Calculated properties

With PBEsol, we obtain for Ni4GeSi3 [Pm] a ρ_calc of 6.691 g/cm3, a mean nearest-neighbour (NN) spacing of 2.280 Å, a cell length a of 5.193 Å, a b of 3.337 Å, a cell parameter along the c axis of 5.609 Å and a ∠(a, c) of the conventional cell of 90.08 degrees.

Calculations on Tl2Te5 [I4/m] with PBE yield a ρ_calc of 6.583 g/cm3, a mean nearest-neighbour (NN) spacing of 2.963 Å, a cell length a of 8.315 Å, a cell parameter along the c axis of 7.638 Å and an average distance from the Tl site to its 4 nearest neighbors of 2.949 Å.

Calculations on In4AsP3 [Cc] with PBE yield a ρ_calc of 4.795 g/cm3, a mean nearest-neighbour (NN) spacing of 2.588 Å, a cell length a of 8.486 Å, a b of 14.70 Å, a cell parameter along the c axis of 8.153 Å and a ∠(a, c) of the conventional cell of 121.3 degrees.

Calculations on Ag2Hg2Cl3Br [Pmm2] with PBE yield a ρ_calc of 6.114 g/cm3, a mean nearest-neighbour (NN) spacing of 2.716 Å, a cell length a of 4.264 Å, a b of 5.425 Å and an average distance from the Hg site to its 6 nearest neighbors of 3.211 Å.

With PBEsol, we obtain for Sr2HfSnO6 [P4/mbm] a ρ_calc of 7.070 g/cm3, a mean nearest-neighbour (NN) spacing of 2.163 Å, a cell length a of 5.704 Å and a cell parameter along the c axis of 8.207 Å.

With r²SCAN, we obtain for HfNbRu2Mo4 [P4/mmm] a ρ_calc of 11.21 g/cm3, a mean nearest-neighbour (NN) spacing of 2.734 Å, a cell length a of 4.476 Å, a cell parameter along the c axis of 6.336 Å and an average distance from the Ru site to its 8 nearest neighbors of 2.742 Å.

With PBEsol, we obtain for Sr2TiCrO6 [P4/mmm] a ρ_calc of 5.418 g/cm3, a mean nearest-neighbour (NN) spacing of 2.069 Å, a cell length a of 3.842 Å, a cell parameter along the c axis of 7.706 Å and an average distance from the Cr site to its 6 nearest neighbors of 1.912 Å.

Calculations on YPdCd [F-43m] with PBE yield a ρ_calc of 6.871 g/cm3, a mean nearest-neighbour (NN) spacing of 2.891 Å, a cell length a of 6.676 Å and an average distance from the Cd site to its 4 nearest neighbors of 2.891 Å.